Computed values

r2SCAN predicts that a neutral Zn-on-Si antisite (ZnSi) in ZnNi9Si2 (space group P4/mmm, no. 123) (supercell of 48 atoms) has an average outward breathing displacement of the defect's nearest neighbours of 0.037 angstrom and a maximum host-atom displacement of 0.043 angstrom.
HSE06 predicts that Ga2SSeTe(010) surface (space group Cc, no. 9) (6.9 Å thick film) has a calculated lowest direct bandgap of 1.977 eV.
revTPSS predicts that WTiZr3Si3 (space group P-6c2, no. 188) has a density of states within about 0.4 eV of the Fermi energy of 0.604 states/eV per atom.
LDA gives a Fe atom occupying an Al lattice site (FeAl) (next to 3 C) in Al6C3N2 (space group R-3m, no. 166) (site fraction 1/24) (remark: doubtful: the moment doesn't fit the electron count, so bands are partly filled on this k-mesh) a total magnetic moment per cell of 3.889 μB and a maximum atom-resolved spin moment of 2.690 μB.
r2SCAN+D3(BJ) predicts that the (10-11) surface of 4H-Ag (space group P63/mmc) (6.6 Å film) has a density of states within about 0.2 eV of the Fermi energy of 0.317 states/eV per atom.
PBEsol gives a neutral Te monovacancy (VTe) (site 3 of 4) in Ga5CuTe8 (space group C2, no. 5) (42-atom simulation cell, with respect to the elemental phases) a defect formation energy of 1.71 eV.
r2SCAN predicts that neutral B at an interstitial site (B_i) in Al2Mo2Ti (space group P4/mbm, no. 127) (supercell of 30 atoms) has a maximum host-atom displacement of 0.424 angstrom.
LDA predicts that Se substituting for S (site 1 of 2) in CdS (space group Pmmn) (1 in 12) (remark: doubtful: it includes the strain energy of another functional's geometry) has a substitution energy of 0.32 eV.
LDA gives a Mg atom occupying an Al lattice site (MgAl) (site 1 of 3) in Al7NAs6 (space group R3, no. 146) (site fraction 1/21) (remark: doubtful) a total magnetic moment per cell of 0.001 μB and a maximum atom-resolved spin moment of 0.000 μB.
r2SCAN gives SnNiPdZr(110) surface (space group F-43m, no. 216) (9.1 Å thick film) a work function of 4.06 eV.
rev-vdW-DF2 gives Hf2Zr2O (space group P4/mmm) a density of states within about 0.4 eV of the Fermi energy of 0.798 states/eV per atom.
r2SCAN gives HfZn3Ga3 (space group R-3m) a bulk modulus B_0 of 88 GPa.
PET-OMat-S (machine-learned potential) predicts that ordered Zr0.5Ti0.5Pt5 (space group C2/m, no. 12) has a Hill-averaged shear modulus G_H of 80.71 GPa, a modulus of elasticity (Hill average) of 216.4 GPa, a highest Gamma-point phonon wavenumber of the calculated cell of 211.7 1/cm, a ΔH_mix relative to TiPt5 (Cmmm) and ZrPt5 (Cmmm) of 6.049 meV per atom, a ν_H of 0.341 and a polycrystalline longitudinal sound velocity of 4.283 km s⁻¹.
DD-r2SCANH gives a neutral La monovacancy (VLa) in CrLa3BeS7 (space group P6_3, no. 173) (supercell of 24 atoms) (remark: not the ground state; doubtful: the moment doesn't fit the electron count, so bands are partly filled on this k-mesh) a calculated width of the largest electronic gap close to E_F of 1.227 eV, a calculated ε(lowest unoccupied) − ε(highest occupied) of 0.000 eV, a total magnetic moment per cell of 7.5 μB and a maximum atom-resolved spin moment of 2.901 μB.
MS1 gives Co7Al12 (space group P-1) a density of states within about 0.4 eV of the Fermi energy of 0.511 states/eV per atom.
r2SCAN gives BiZr (space group P2_13, no. 198) a formation enthalpy of -0.47 eV per atom.
HSE12s predicts that Cu4Ge2SeS5 (space group P1) has a calculated band-gap energy of 1.51 eV.
HSE06@PBE gives CdZn2S3(110) surface (space group Cmc2_1, no. 36) (11.7 Å thick film) an ionization potential (IP) of 6.79 eV.
HSE06 predicts that 4H-germanium(10-11) surface (7.6 Å slab, dangling bonds saturated with H) has a conduction band minimum below the vacuum level of 3.18 eV.
PBEsol predicts that ZnHf2Si(110) surface (space group P2_1/m, no. 11) (8.9 Å thick film) has a γ_surf of 2.56 J/m².
PBEsol gives a Li atom occupying an Ag lattice site (LiAg) (site 7 of 8) in In3Ag8Au (space group P3m1, no. 156) (site fraction 1/32) (remark: doubtful) a density of states within about 0.4 eV of the Fermi energy of 0.246 states/eV per atom.
PBEsol predicts that a (111)-cut slab of CmPd3 (thickness ≈ 7 Å) (remark: not the ground state) has a density of states within about 0.2 eV of the Fermi energy of 0.409 states/eV per atom, a spin polarization near the Fermi level of 7.95 % and a maximum atom-resolved spin moment of 6.646 μB.
PET-MAD-S 1.6 (machine-learned potential) gives a C atom occupying a P lattice site (CP) in Ca5SbP2 (space group Fmmm, no. 69) (site fraction 1/8) a substitution energy of 4.34 eV.
r2SCAN predicts that the (010) surface of Cs2BaSn2S4 (space group C2/m) (8.3 Å film) has a calculated band-gap energy of 1.74 eV.
PBEsol predicts that Ni2Fe3Mn(001) surface (space group C2/m, no. 12) (15.6 Å thick film) (remark: doubtful) has a density of states within about 0.2 eV of the Fermi energy of 1.029 states/eV per atom, a spin polarization near the Fermi level of -11.31 % and a maximum atom-resolved spin moment of 3.443 μB.
r2SCAN predicts that Sb substituting for Si in Ta4SiSe8 (space group F-43m) (1 in 4) has a density of states within about 0.4 eV of the Fermi energy of 0.521 states/eV per atom.
r2SCAN gives IrNi3Zr2 (space group R-3m, no. 166) a formation enthalpy of -0.57 eV per atom.
r2SCAN predicts that Pt substituting for Ag (site 2 of 8) in Ag8CuIn5 (space group P3m1) (4.17% Pt) (remark: doubtful: the cells may differ in a second way, such as a distortion that only some of them made, so their differences needn't come from the stated change) has a density of states within about 0.4 eV of the Fermi energy of 0.290 states/eV per atom.
PBEsol+DMFT gives a Se atom occupying a Mo lattice site (SeMo) (site 2 of 2) in alpha-nickel(II) molybdate (site fraction 1/4) a maximum long-time d-shell magnetic moment in the paramagnetic phase of 1.848 μB and a maximum instantaneous local moment of a d shell of 1.897 μB.
r2SCAN gives an Al atom occupying a Co lattice site (AlCo) (site 1 of 3) in NiCo3La2Si4 (space group C222, no. 21) (site fraction 1/9) a unit cell dimension a of 5.754 angstrom, a unit-cell edge length b of 5.766 angstrom, a cell parameter along the c axis of 9.912 angstrom, an average nearest-neighbor distance at the 4-coordinate dopant site of 2.465 angstrom and a volume change per atom of 1.133 %.
LDA gives Al2InPSb2 (space group P3m1, no. 156) a second-order elastic constant C33 of 117.9 GPa, a second-order elastic constant C44 of 26.82 GPa, a ν_H of 0.282, a H_V (empirical estimate) of 4.521 GPa, a polycrystalline longitudinal sound velocity of 4.666 km s⁻¹ and a polycrystalline transverse sound velocity of 2.572 km s⁻¹.
HSE06 predicts that a Ba atom occupying a Ca lattice site (BaCa) in calcium difluoride (space group Pnma, no. 62) (doped with 25% barium) has a unit cell dimension a of 6.219 angstrom, a unit-cell edge length b of 3.760 angstrom, a cell parameter along the c axis of 7.266 angstrom, an average nearest-neighbor distance at the 7-coordinate dopant site of 2.607 angstrom and a volume change per atom of 12.60 %.